[r²SCAN + SOC] V4Ru5Pd (P4/mmm): m_orb(Pd) for M ∥ c = 0.005 μ_B, orbital moment of Pd for a-axis magnetisation = 0.006 μ_B
[r2SCAN] La2CuZn4Si3 (P-4m2): mean atomic volume = 18.3 Å³ per atom
[r²SCAN+rVV10] C11H12ClF3N2O2RuS (P-1): mean Cl Bader volume = 31.4 Å³, mean F Bader volume = 15.2 Å³
[r2SCAN] YMgAgGa (F-43m): reflectance at 450 nm = 56 %, reflectance at 550 nm = 51 %, reflectance at 633 nm = 51 %, reflectance at 650 nm = 52 %
[r2SCAN] AgBiO2 (P63/mmc): VB1–VB2 splitting = 0.30 eV
[r2SCAN] Zr2PdAu (P4/mmm): optical absorption per unit volume of a small spherical particle in water between 400 and 700 nm = 28 μm²/μm³, optical absorption per unit volume of a small spherical particle in water between 700 and 1350 nm = 3.5 μm²/μm³
[r²SCAN+U] KNiOs2O8 (C2/m): computed E_g (with SOC) = 0.00 eV
[r²SCAN+U] RbKCrO3 (P-1): NN Cr–O separation = 1.74 Å, NN K–O separation = 2.63 Å, NN Rb–O separation = 2.82 Å